Computed values

AgYS2 (P2_12_12_1), point defect Br_S (site 2 of 2), 1 in 16 by DFT-PBEsol → unit-cell edge length a 4.007 Å, b lattice parameter 6.475 Å, cell parameter along the c axis 13.19 Å, mean dopant-site bond length (CN = 5) 3.054 Å, change in cell volume per atom 0.844 %